isotropic Eliashberg theory in r²SCAN run on LaAlGe2 in P-3m1 finished: superconducting transition temperature from isotropic Eliashberg theory = 4.2 K
r2SCAN meta-GGA run on Ca2Pd2Bi in Fdd2, (100) surface finished: work function φ = 3.27 eV
r2SCAN meta-GGA run on (20-1) MnMo3B4 surface in Pm finished: surface energy per unit area = 2.98 J/m2
HSE06 hybrid DFT run on Zn2MgP2 in P-3m1 finished: calculated Eg (direct) = 2.15 eV